Simulation summary

[DFT-r2SCAN] Pd2AuIn (Pmma, #51): ε_2 at 0.5 eV excluding the intraband (Drude) term = 48, ε_2 at 0.75 eV excluding the intraband (Drude) term = 36, ε_2 at 1 eV excluding the intraband (Drude) term = 24, ε_2 at 1.25 eV excluding the intraband (Drude) term = 20, ε_2 at 1.5 eV excluding the intraband (Drude) term = 17, ε_2 at 2 eV excluding the intraband (Drude) term = 15